Simulation summary

| Formula | Symmetry | Case | Functional | Remark | Result |
|---|---|---|---|---|---|
| tetragonal AgKC$_{2}$ | P4/mmm | (110) surface, 14.9 Å film | hybrid DFT (HSE06) | - | average distance from each atom to its closest neighbor 1.899 Å; extent of the slab's atomic coordinates along the surface normal 12.24 Å; shortest nearest-neighbor distance 1.236 Å |
| tetragonal ZnPt$_{5}$Ti$_{4}$ | P4/mmm | (110) surface, 7.9 Å film | DFT (r2SCAN) | - | average distance from each atom to its closest neighbor 2.593 Å; extent of the slab's atomic coordinates along the surface normal 6.645 Å; shortest nearest-neighbor distance 2.408 Å |
| orthorhombic AlPtY | Pnma | (010) surface, 8.7 Å film | DFT (r2SCAN) | - | average distance from each atom to its closest neighbor 2.654 Å; extent of the slab's atomic coordinates along the surface normal 6.587 Å; shortest nearest-neighbor distance 2.517 Å |
| monoclinic NbYO$_{4}$ | P2/c | (010) surface, 16.2 Å film | hybrid DFT (HSE06) | - | average distance from each atom to its closest neighbor 1.934 Å; extent of the slab's atomic coordinates along the surface normal 15.56 Å; shortest nearest-neighbor distance 1.820 Å |
| CrPd5Au6 | Immm | (001) surface, 17.9 Å film | DFT (r2SCAN) | not the ground state | average distance from each atom to its closest neighbor 2.797 Å; extent of the slab's atomic coordinates along the surface normal 16.07 Å; shortest nearest-neighbor distance 2.747 Å |
| HfNbCoSi2 | C2/m | (010) surface, 5.7 Å film | DFT (r2SCAN) | - | average distance from each atom to its closest neighbor 2.383 Å; extent of the slab's atomic coordinates along the surface normal 4.200 Å; shortest nearest-neighbor distance 2.119 Å |
| monoclinic AcCN$_{2}$F | P2$_{1}$/m | (010) surface, 12.3 Å film | DFT (r2SCAN) | - | average distance from each atom to its closest neighbor 1.717 Å; extent of the slab's atomic coordinates along the surface normal 10.60 Å; shortest nearest-neighbor distance 1.225 Å |
| hexagonal Zn$_{3}$Rh$_{2}$IrZr$_{3}$ | P$\bar{6}$2m | (10$\bar{1}$0) surface, 6.3 Å film | DFT (r2SCAN) | - | average distance from each atom to its closest neighbor 2.610 Å; extent of the slab's atomic coordinates along the surface normal 4.492 Å; shortest nearest-neighbor distance 2.544 Å |
| RuCoNi | C2/m | (100) surface, 15.7 Å film | DFT (r2SCAN) | - | average distance from each atom to its closest neighbor 2.476 Å; extent of the slab's atomic coordinates along the surface normal 13.80 Å; shortest nearest-neighbor distance 2.430 Å |
| ThCo2P2 | P4/nmm | (100) surface, 4.0 Å film | DFT (PBEsol) | - | average distance from each atom to its closest neighbor 2.270 Å; extent of the slab's atomic coordinates along the surface normal 2.919 Å; shortest nearest-neighbor distance 2.199 Å |
| Au2Ag3 | - | (0001) film, about 12 Å thick ({111} on the underlying cubic axes), with Cu for the outermost Ag | DFT (PBEsol) | - | average distance from each atom to its closest neighbor 2.670 Å |
| Sb2SSe2 | R3m | sheet, 3 layers | HSE06+D3 | - | average distance from each atom to its closest neighbor 2.763 Å; thickness excluding van der Waals radii 26.07 Å; mean spacing of neighbouring layers 9.681 Å |
| tetragonal RhZr$_{2}$Mg | P4mm | (110) surface, 4.6 Å film | DFT (r2SCAN) | - | average distance from each atom to its closest neighbor 2.703 Å; extent of the slab's atomic coordinates along the surface normal 2.272 Å; shortest nearest-neighbor distance 2.532 Å |
| Ga4AlAs5 | Imm2 | (100) surface, 4.0 Å film | DFT (r2SCAN) | - | average distance from each atom to its closest neighbor 2.388 Å; extent of the slab's atomic coordinates along the surface normal 2.479 Å; shortest nearest-neighbor distance 2.385 Å |
| HgPt | - | slab cut parallel to the (110) plane, about 8 Å thick, with Mn for the outermost Hg | DFT (PBEsol) | - | average distance from each atom to its closest neighbor 2.725 Å; thickness excluding van der Waals radii 6.073 Å; nearest-neighbor distance between a substituted site and the rest of the film 2.697 Å |
| tetragonal Ni$_{3}$Pd$_{2}$PtFe$_{4}$ | P4mm | (110) surface, 7.4 Å film | DFT (r2SCAN) | - | average distance from each atom to its closest neighbor 2.464 Å; extent of the slab's atomic coordinates along the surface normal 5.903 Å; shortest nearest-neighbor distance 2.373 Å |
| RuPd5Pt3 | Imm2 | - | DFT (r2SCAN) | doubtful: the cells may be in different spin or electronic states, so their differences needn't come from the stated change | average distance from each atom to its closest neighbor 2.724 Å; a 3.910 Å; cell length b 8.268 Å; length of lattice vector c 8.302 Å; avg. distance from Pt to its 12 NNs 2.763 Å; avg. distance from Pd to its 12 NNs 2.768 Å |
| rhombohedral PtSnHfSe$_{6}$ | R3 | 2D sheet, 3 layers | r2SCAN+D3(BJ) | - | average distance from each atom to its closest neighbor 2.567 Å; thickness excluding van der Waals radii 15.39 Å; mean spacing of neighbouring layers 6.176 Å |
| AcZn2VN4 | I-42m | (100) surface, 8.0 Å film | hybrid DFT (HSE06) | - | average distance from each atom to its closest neighbor 1.949 Å; extent of the slab's atomic coordinates along the surface normal 7.404 Å; shortest nearest-neighbor distance 1.783 Å |
| tetragonal Nb$_{5}$S$_{2}$ | I4/mmm | (110) surface, 7.1 Å film | DFT (r2SCAN) | - | average distance from each atom to its closest neighbor 2.551 Å; extent of the slab's atomic coordinates along the surface normal 5.259 Å; shortest nearest-neighbor distance 2.466 Å |
| tetragonal CuPd$_{2}$Zr | I4/mmm | (100) surface, 7.9 Å film | DFT (r2SCAN) | - | average distance from each atom to its closest neighbor 2.739 Å; extent of the slab's atomic coordinates along the surface normal 5.970 Å; shortest nearest-neighbor distance 2.704 Å |
| CdZn2S2Se | R3m | (11-20) surface, 5.9 Å film | hybrid DFT (HSE06) | - | average distance from each atom to its closest neighbor 2.353 Å; extent of the slab's atomic coordinates along the surface normal 4.691 Å; shortest nearest-neighbor distance 2.258 Å |
| Ga3Al2As3Sb2 | Cm | (010) surface, 8.3 Å film | hybrid DFT (HSE06) | - | average distance from each atom to its closest neighbor 2.482 Å; extent of the slab's atomic coordinates along the surface normal 7.003 Å; shortest nearest-neighbor distance 2.427 Å |
| orthorhombic NiRhMo$_{2}$ | Pmmm | (110) surface, 11.0 Å film | DFT (r2SCAN) | - | average distance from each atom to its closest neighbor 2.579 Å; extent of the slab's atomic coordinates along the surface normal 8.791 Å; shortest nearest-neighbor distance 2.512 Å |